Q: What does PBE give for the L10 CoPt(110) surface (space group P4/mmm, no. 123) (slab thickness = 5.6 Å)?
A: The work function φ is 5.0 eV.